DFT results

Within r2SCAN meta-GGA, a substitutional phosphorus impurity at the oxygen site (P_O) (site 5 of 5) in antiferroelectric lead zirconate (1 in 24) is found to have a net spin moment of the cell of 1 μB and a largest spin moment on one atom of 0.459 μB. Ra2GeO4 (I4/mmm) was studied in HSE12s, where its calculated band gap equals 4.10 eV. A slab model of the (110) surface of IrVNbTi (about 13 Å thick, with Pt for the outermost Ir) was studied in HSE06 hybrid DFT, where its calculated band gap equals 0.00 eV. Within r2SCAN meta-GGA, CsRb3Ba4As2Sb2 (I4mm) is found to have a volume of 48.1 Å³ per atom. The (010) surface of TeSe (P212121) (9.9 Å film) was studied in DFT-LDA, where its density of states within about 0.2 eV of the Fermi level equals 0.304 states/eV per atom. Within WC, a neutral oxygen-site vacancy (V_O) in a sheet of SrO4Cl2 (28-atom cell) (remark: doubtful) is found to have an ionization potential of 4.88 eV. Within HSE06 hybrid DFT, AgLaSeTe(11-20) surface (R-3m) (11.8 Å film) is found to have an ionization potential of 4.98 eV. Ga2Al2In3P2As5 (Cm) was studied in r2SCAN meta-GGA, where its mean electron effective mass equals 0.08 electron masses.